Calculated properties

Task: estimate the DFT (PBEsol) result for Hf2V2W3 (R-3m) (remark: without LO-TO splitting).
Answer: highest-frequency Γ mode without LO–TO splitting 232 cm⁻¹

Task: estimate the PET-OMat-S (machine-learned potential) result for C4MoSi2V (P3m1, #156) (remark: without LO-TO splitting).
Answer: highest-frequency Γ mode without LO–TO splitting 796 cm⁻¹

Q: What does DFT (PBEsol) give for CuPdSc2 (Fm-3m, #225) (constrained to the PdCuAl2 lattice) (remark: without LO-TO splitting)?
A: The highest-frequency Γ mode without LO–TO splitting is 320 cm⁻¹.

Q: What does HSE06 hybrid DFT give for C3Ga4 (R-3m, #166) (remark: without LO-TO splitting)?
A: The highest-frequency Γ mode without LO–TO splitting is 702 cm⁻¹.